First-principles data

Calculations on a Zn atom (bonded to 4 O; 3.21 Å from the defect) at interstitial H (charge -1; as a hydroxyl; nearest metals Zn at 2.4 Å, Ga at 2.6 Å, In at 2.6 Å, In at 2.9 Å and Zn at 3.2 Å) in glassy InGaZnO$_{4}$ with r2SCAN (remark: such values missed their lab check; a learned potential made the glass; it may ionize in a larger cell; metals trap two of the electrons, and in HSE06 such forms are almost never as stable as charge +1; includes a lasting rearrangement of the glass) yield a ⁶⁷Zn quadrupolar coupling constant C_Q of 14.9 MHz and an EFG asymmetry parameter η of 0.59.
With LAK on r²SCAN geometries, we obtain for a Zn atom (bonded to 4 O; 3.73 Å from the defect) at an O vacancy holding one H (charge +1; as H on metal; the missing O was bonded to 1 In and 3 Zn; nearest metals Zn at 1.9 Å, Zn at 1.9 Å, Zn at 2.5 Å, In at 2.7 Å and In at 3.3 Å) in amorphous In-Zn-O with In:Zn = 1:3 (remark: such values missed their lab check; a learned potential made the glass; the structure isn't a minimum in HSE06) a ⁶⁷Zn quadrupolar coupling constant C_Q of 15.0 MHz.
With HSE06 on r²SCAN geometries, we obtain for a Zn atom (bonded to 4 O; 3.80 Å from the defect) at interstitial H (charge +1; as a hydroxyl; nearest metals In at 2.4 Å, Zn at 2.5 Å, In at 2.6 Å, Zn at 2.9 Å and In at 3.2 Å) in amorphous In-Zn-O with In:Zn = 5:1 (remark: such values missed their lab check; a learned potential made the glass) a ⁶⁷Zn quadrupolar coupling constant C_Q of 21.1 MHz.
With LAK on r²SCAN geometries, we obtain for a Zn atom (bonded to 4 O; 3.38 Å from the defect) at an O vacancy (charge 0; the missing O was bonded to 1 In, 1 Ga and 1 Zn; nearest metals Zn at 1.5 Å, Ga at 1.6 Å, In at 2.5 Å, Ga at 3.1 Å and Ga at 3.1 Å) in a-InGaZnO (In:Ga:Zn = 1:3:2) (remark: such values missed their lab check; a learned potential made the glass) a ⁶⁷Zn quadrupolar coupling constant C_Q of 8.1 MHz.
With r2SCAN, we obtain for a Zn atom (bonded to 4 O; 3.74 Å from the defect) at interstitial H (charge -1; as a hydroxyl; nearest metals In at 2.6 Å, In at 2.6 Å, In at 3.2 Å, Ga at 3.3 Å and Zn at 3.7 Å) in a-InGaZnO (In:Ga:Zn = 3:1:1) (remark: such values missed their lab check; a learned potential made the glass; metals trap two of the electrons, and in HSE06 such forms are almost never as stable as charge +1) a ⁶⁷Zn quadrupolar coupling constant C_Q of 32.7 MHz and an EFG asymmetry parameter η of 0.40.
With LAK on r²SCAN geometries, we obtain for a Zn atom (bonded to 4 O at 1.87 to 2.03 Å) in a-InGaZnO (In:Ga:Zn = 5:1:6) (pristine structure from quench run 3) (remark: such values missed their lab check; a learned potential made the glass) a ⁶⁷Zn quadrupolar coupling constant C_Q of -19.9 MHz.
With LAK on r²SCAN geometries, we obtain for a Zn atom (bonded to 4 O; 3.56 Å from the defect) at interstitial H (charge -1; as H on metal; nearest metals In at 1.8 Å, Zn at 1.9 Å, In at 2.7 Å, Zn at 2.8 Å and Zn at 3.6 Å) in amorphous In-Ga-Zn oxide (In:Ga:Zn = 5:1:3) (remark: such values missed their lab check; a learned potential made the glass; usually not the lowest form at this charge) a ⁶⁷Zn quadrupolar coupling constant C_Q of -20.7 MHz.
With r²SCAN with semicore states, we obtain for a Zn atom (bonded to 4 O at 1.91 to 2.12 Å) in a-InGaZnO (In:Ga:Zn = 1:3:6) (pristine structure from quench run 3) (remark: such values missed their lab check; a learned potential made the glass) a ⁶⁷Zn quadrupolar coupling constant C_Q of 34.9 MHz.
With r2SCAN, we obtain for a Zn atom (with a share of the trapped electrons; neighbours O at 1.96, 1.99 and 2.30 Å; nearest metal Zn at 2.42 Å; 3.77 Å from the defect) at interstitial H (charge -1; as a hydroxyl; nearest metals Zn at 2.6 Å, In at 2.7 Å, In at 2.7 Å, In at 2.8 Å and Zn at 3.0 Å) in a-InGaZnO (In:Ga:Zn = 2:1:2) (remark: such values missed their lab check; a learned potential made the glass; metals trap two of the electrons, and in HSE06 such forms are almost never as stable as charge +1; includes a lasting rearrangement of the glass) a ⁶⁷Zn quadrupolar coupling constant C_Q of 28.3 MHz and an EFG asymmetry parameter η of 0.43.
Calculations on a Zn atom (bonded to 5 O; 3.57 Å from the defect) at interstitial H (charge +1; as a hydroxyl; nearest metals Zn at 2.3 Å, Zn at 2.4 Å, Ga at 2.5 Å, Zn at 2.5 Å and Zn at 2.6 Å) in amorphous Ga-Zn oxide (Ga:Zn = 1:2) with r2SCAN (remark: such values missed their lab check; a learned potential made the glass; the sign means little, as η is near 1) yield a ⁶⁷Zn quadrupolar coupling constant C_Q of 11.7 MHz and an EFG asymmetry parameter η of 0.93.
With LAK on r²SCAN geometries, we obtain for a Zn atom (bonded to 4 O; 3.57 Å from the defect) at interstitial H (charge -1; as H on metal; nearest metals Zn at 1.7 Å, Zn at 1.9 Å, Zn at 2.3 Å, Zn at 2.6 Å and Zn at 3.1 Å) in amorphous In-Zn-O with In:Zn = 1:5 (remark: such values missed their lab check; a learned potential made the glass; usually not the lowest form at this charge) a ⁶⁷Zn quadrupolar coupling constant C_Q of 24.5 MHz.
With HSE06 on r²SCAN geometries, we obtain for a Zn atom (neighbours O at 1.92, 1.95, 2.15 and 2.24 Å; H at 1.91 Å; nearest metal In at 2.76 Å; 1.9 Å from the defect) at an O vacancy holding one H (charge +1; as H on metal; the missing O was bonded to 3 In and 1 Zn; nearest metals Zn at 1.9 Å, In at 2.1 Å, In at 2.2 Å, In at 2.4 Å and In at 3.6 Å) in amorphous In-Ga-Zn oxide (In:Ga:Zn = 4:1:1) (remark: such values missed their lab check; a learned potential made the glass) a ⁶⁷Zn quadrupolar coupling constant C_Q of 33.3 MHz and an EFG asymmetry parameter η of 0.63.
Calculations on a Zn atom (bonded to 4 O; 3.69 Å from the defect) at an O vacancy (charge 0; the missing O was bonded to 2 In and 1 Zn; nearest metals In at 1.7 Å, Zn at 1.7 Å, In at 1.8 Å, Zn at 3.4 Å and Zn at 3.5 Å) in amorphous In-Zn-O with In:Zn = 1:1 with LAK on r²SCAN geometries (remark: such values missed their lab check; a learned potential made the glass) yield a ⁶⁷Zn quadrupolar coupling constant C_Q of -20.4 MHz.
With LAK on r²SCAN geometries, we obtain for a Zn atom (bonded to 4 O; 3.69 Å from the defect) at interstitial H (charge +1; as a hydroxyl; nearest metals Zn at 2.3 Å, Zn at 2.4 Å, Zn at 2.4 Å, Zn at 2.6 Å and Zn at 2.7 Å) in a-InGaZnO (In:Ga:Zn = 1:1:4) (remark: such values missed their lab check; a learned potential made the glass; includes a lasting rearrangement of the glass) a ⁶⁷Zn quadrupolar coupling constant C_Q of -32.3 MHz.
Calculations on a Zn atom (bonded to 4 O; 3.19 Å from the defect) at an O vacancy holding one H (charge +1; as H on metal; the missing O was bonded to 2 Ga and 1 Zn; nearest metals Ga at 1.9 Å, Zn at 1.9 Å, Ga at 2.4 Å, Ga at 2.4 Å and Ga at 3.4 Å) in a-InGaZnO (In:Ga:Zn = 2:1:1) with HSE06 on r²SCAN geometries (remark: such values missed their lab check; a learned potential made the glass) yield a ⁶⁷Zn quadrupolar coupling constant C_Q of -5.0 MHz.
Calculations on a Zn atom (bonded to 4 O; 3.97 Å from the defect) at an O vacancy (charge +2; the missing O was bonded to 2 In and 2 Zn; nearest metals Zn at 2.1 Å, In at 2.1 Å, In at 2.5 Å, Zn at 2.7 Å and Zn at 3.3 Å) in a-InGaZnO (In:Ga:Zn = 1:1:2) with LAK on r²SCAN geometries (remark: such values missed their lab check; a learned potential made the glass) yield a ⁶⁷Zn quadrupolar coupling constant C_Q of -18.9 MHz.